DFT results

gamma-AgI (+3% biaxial strain in the (001) plane, other dimensions held) was studied in DFT (PBE), where its mean distance to the closest neighbouring atom equals 2.928 Å, its shortest I–neighbor distance in the first coordination shell equals 2.928 Å and its first-shell I bond distance (max.) equals 2.928 Å. trigonal ordered Mg$_{0.25}$Cd$_{0.375}$Zn$_{0.375}$O [P3m1] was studied in HSE06@PBE, where its calculated E$_{g}$ (direct) equals 1.691 eV.